Calculated properties

crystal	symmetry	functional	result
Hf2Pd3In	Cmmm, No. 65	r2SCAN	ε2 at 3 eV excluding the intraband (Drude) term 9.5; ε2 at 5 eV excluding the intraband (Drude) term 13
Lu4CoB13	P4/mnc	r2SCAN	ε2 at 0.5 eV excluding the intraband (Drude) term 54; ε2 at 0.75 eV excluding the intraband (Drude) term 38; ε2 at 1 eV excluding the intraband (Drude) term 30; ε2 at 1.25 eV excluding the intraband (Drude) term 31; ε2 at 1.5 eV excluding the intraband (Drude) term 19; ε2 at 2 eV excluding the intraband (Drude) term 13
Fe2Co	P4/mmm, No. 123	r2SCAN	ε2 at 3 eV excluding the intraband (Drude) term 17; ε2 at 5 eV excluding the intraband (Drude) term 5.1
ScMg5In2	Amm2, No. 38	r2SCAN	ε2 at 0.5 eV excluding the intraband (Drude) term 103; ε2 at 0.75 eV excluding the intraband (Drude) term 67; ε2 at 1 eV excluding the intraband (Drude) term 45; ε2 at 1.25 eV excluding the intraband (Drude) term 42; ε2 at 1.5 eV excluding the intraband (Drude) term 33; ε2 at 2 eV excluding the intraband (Drude) term 22
TaNb14Pd	Cmmm, No. 65	r2SCAN	ε2 at 3 eV excluding the intraband (Drude) term 19; ε2 at 5 eV excluding the intraband (Drude) term 17
W2Co3P	P63/mmc	r2SCAN	ε2 at 3 eV excluding the intraband (Drude) term 22; ε2 at 5 eV excluding the intraband (Drude) term 12
Ti3MnFe4	P4/mmm, No. 123	r2SCAN	ε2 at 3 eV excluding the intraband (Drude) term 20; ε2 at 5 eV excluding the intraband (Drude) term 7.7
WFe4Al5	P4/mmm	r2SCAN	ε2 at 0.5 eV excluding the intraband (Drude) term 58; ε2 at 0.75 eV excluding the intraband (Drude) term 64; ε2 at 1 eV excluding the intraband (Drude) term 42; ε2 at 1.25 eV excluding the intraband (Drude) term 38; ε2 at 1.5 eV excluding the intraband (Drude) term 29; ε2 at 2 eV excluding the intraband (Drude) term 21
HfTi4Al	Cmmm, No. 65	r2SCAN	ε2 at 3 eV excluding the intraband (Drude) term 18; ε2 at 5 eV excluding the intraband (Drude) term 6.8
Pd5AgGa	P4/mmm, No. 123	r2SCAN	ε2 at 0.5 eV excluding the intraband (Drude) term 42; ε2 at 0.75 eV excluding the intraband (Drude) term 38; ε2 at 1 eV excluding the intraband (Drude) term 30; ε2 at 1.25 eV excluding the intraband (Drude) term 26; ε2 at 1.5 eV excluding the intraband (Drude) term 23; ε2 at 2 eV excluding the intraband (Drude) term 17
Sr2Ag5In4	Fmmm, No. 69	r2SCAN	ε2 at 0.5 eV excluding the intraband (Drude) term 55; ε2 at 0.75 eV excluding the intraband (Drude) term 64; ε2 at 1 eV excluding the intraband (Drude) term 49; ε2 at 1.25 eV excluding the intraband (Drude) term 31; ε2 at 1.5 eV excluding the intraband (Drude) term 26; ε2 at 2 eV excluding the intraband (Drude) term 17
ScRh4ZnIn2	P4/mmm, No. 123	r2SCAN	ε2 at 0.5 eV excluding the intraband (Drude) term 23; ε2 at 0.75 eV excluding the intraband (Drude) term 25; ε2 at 1 eV excluding the intraband (Drude) term 28; ε2 at 1.25 eV excluding the intraband (Drude) term 25; ε2 at 1.5 eV excluding the intraband (Drude) term 25; ε2 at 2 eV excluding the intraband (Drude) term 22
Pd5Cu2Te	I4/mmm, No. 139	r2SCAN	ε2 at 3 eV excluding the intraband (Drude) term 12; ε2 at 5 eV excluding the intraband (Drude) term 6.1
BaSrGe3	Cmmm	r2SCAN	ε2 at 3 eV excluding the intraband (Drude) term 12; ε2 at 5 eV excluding the intraband (Drude) term 6.8
Y4Pd3Ga	Pmm2	r2SCAN	ε2 at 0.5 eV excluding the intraband (Drude) term 64; ε2 at 0.75 eV excluding the intraband (Drude) term 50; ε2 at 1 eV excluding the intraband (Drude) term 38; ε2 at 1.25 eV excluding the intraband (Drude) term 28; ε2 at 1.5 eV excluding the intraband (Drude) term 23; ε2 at 2 eV excluding the intraband (Drude) term 14
Sc2Zn16Sn	R3m	r2SCAN	ε2 at 3 eV excluding the intraband (Drude) term 25; ε2 at 5 eV excluding the intraband (Drude) term 4.7
NbVPd	P-1	r2SCAN	ε2 at 0.5 eV excluding the intraband (Drude) term 98; ε2 at 0.75 eV excluding the intraband (Drude) term 66; ε2 at 1 eV excluding the intraband (Drude) term 55; ε2 at 1.25 eV excluding the intraband (Drude) term 45; ε2 at 1.5 eV excluding the intraband (Drude) term 36; ε2 at 2 eV excluding the intraband (Drude) term 31
Ca2YMgTe4	P2/m, No. 10	r2SCAN+rVV10	ε2 at 3 eV excluding the intraband (Drude) term 1.3; ε2 at 5 eV excluding the intraband (Drude) term 11
Ti2Ni5Cu	I4/mmm, No. 139	r2SCAN	ε2 at 0.5 eV excluding the intraband (Drude) term 12; ε2 at 0.75 eV excluding the intraband (Drude) term 14; ε2 at 1 eV excluding the intraband (Drude) term 18; ε2 at 1.25 eV excluding the intraband (Drude) term 31; ε2 at 1.5 eV excluding the intraband (Drude) term 42; ε2 at 2 eV excluding the intraband (Drude) term 53
PrOs2Si2	I4/mmm, No. 139	r2SCAN	ε2 at 0.5 eV excluding the intraband (Drude) term 48; ε2 at 0.75 eV excluding the intraband (Drude) term 29; ε2 at 1 eV excluding the intraband (Drude) term 18; ε2 at 1.25 eV excluding the intraband (Drude) term 13; ε2 at 1.5 eV excluding the intraband (Drude) term 11; ε2 at 2 eV excluding the intraband (Drude) term 9.8
Ba2In2Sn3	C2/m, No. 12	r2SCAN	ε2 at 3 eV excluding the intraband (Drude) term 15; ε2 at 5 eV excluding the intraband (Drude) term 4.7
LaAu5Al2	Immm, No. 71	r2SCAN	ε2 at 0.5 eV excluding the intraband (Drude) term 81; ε2 at 0.75 eV excluding the intraband (Drude) term 65; ε2 at 1 eV excluding the intraband (Drude) term 50; ε2 at 1.25 eV excluding the intraband (Drude) term 35; ε2 at 1.5 eV excluding the intraband (Drude) term 25; ε2 at 2 eV excluding the intraband (Drude) term 14
Nb2V3Mo3	Immm, No. 71	r2SCAN	ε2 at 0.5 eV excluding the intraband (Drude) term 108; ε2 at 0.75 eV excluding the intraband (Drude) term 53; ε2 at 1 eV excluding the intraband (Drude) term 39; ε2 at 1.25 eV excluding the intraband (Drude) term 33; ε2 at 1.5 eV excluding the intraband (Drude) term 33; ε2 at 2 eV excluding the intraband (Drude) term 29
Y8GeP3Te4	R-3m, No. 166	r2SCAN+rVV10	ε2 at 0.5 eV excluding the intraband (Drude) term 2.0; ε2 at 0.75 eV excluding the intraband (Drude) term 1.0; ε2 at 1 eV excluding the intraband (Drude) term 0.94; ε2 at 1.25 eV excluding the intraband (Drude) term 0.82; ε2 at 1.5 eV excluding the intraband (Drude) term 5.3; ε2 at 2 eV excluding the intraband (Drude) term 7.0